crystal	space group	method	K$_{0}$ [GPa]
Sn2GeSi	P-4m2	PET-OMAD-S (machine-learned potential)	54
Y$_{3}$AuZn$_{2}$	P$\bar{3}$m1, #164	DFT (r2SCAN)	75
KPtF$_{6}$	R$\bar{3}$, #148	SevenNet-l3i5 (machine-learned potential)	15
Zn$_{4}$STe$_{3}$	I$\bar{4}$2m, #121	DFT (PBEsol)	56
PdAu$_{2}$Cu$_{9}$	P$\bar{3}$m1, #164	DFT (PBEsol)	175
InB$_{3}$Sb$_{2}$As$_{2}$	Cm, #8	PET-OMAD-S (machine-learned potential)	88
Sc$_{3}$GaO	Pm$\bar{3}$m, #221	DFT (PBEsol)	114
IrNiGe	P4/nmm, #129	DFT (PBEsol)	236
Mg2Hf5Zr3Zn2	Imm2	PET-OMat-S (machine-learned potential)	73
CaIrGaMg	R3m, #160	PET-OMAD-S (machine-learned potential)	46
Pd$_{2}$Au$_{7}$	P$\bar{3}$1m, #162	EAM (force field)	172
W$_{2}$Ru$_{2}$CuAl$_{3}$	P4mm, #99	DFT (PBEsol)	185
NaMgSb	F$\bar{4}$3m, #216	WC	35
AgCs$_{2}$GaF$_{6}$	P$\bar{3}$m1, #164	PET-MAD-S 1.6 (machine-learned potential)	21
Hf3In2Al	P4/mmm	MACE-MPA-0 (machine-learned potential)	108
Al$_{3}$GaTe$_{2}$SeS	Cm, #8	PET-OMat-S+D3(BJ) (machine-learned potential)	26
Mg$_{4}$SnSiO$_{8}$	I$\bar{4}$, #82	MACE-MPA-0 (machine-learned potential)	102
Ba$_{2}$ZrS$_{2}$Te$_{2}$	I4/mmm, #139	SevenNet-l3i5 (machine-learned potential)	42
AlPb$_{3}$	Pm$\bar{3}$m, #221	EAM (force field)	54
Sn2PbSiO8	Cmmm	PET-MAD-S 1.6+D3(BJ) (machine-learned potential)	208
ScAgCuCd	F-43m	hybrid DFT (HSE06)	87
Ni$_{2}$AuAl	P4/mmm, #123	hybrid DFT (HSE06)	183
MoSnPtS$_{6}$	Cm, #8	rVV10	40
Ba2CaSiO	C2/m	PET-OMAD-S (machine-learned potential)	42
BaAgAu$_{2}$Zn	I$\bar{4}$m2, #119	MACE-MPA-0 (machine-learned potential)	53
In$_{3}$Al$_{2}$As$_{3}$Sb$_{2}$	R3m, #160	MACE-MPA-0 (machine-learned potential)	48
Zr$_{2}$PtPdAl$_{2}$	P$\bar{6}$m2, #187	DFT (r2SCAN)	142
Sc$_{2}$NiAl	Pmm2, #25	DFT (PBEsol)	85
Mo$_{2}$PtRh	Cmmm, #65	PET-OMat-S (machine-learned potential)	265
Rb$_{2}$CsKAg$_{4}$Se$_{4}$	C2/m, #12	PET-OMat-S (machine-learned potential)	26
W2Nb2CN	P3m1	DFT (PBEsol)	283
Zr$_{2}$Mo$_{2}$CN	P2/m, #10	SevenNet-0 (machine-learned potential)	209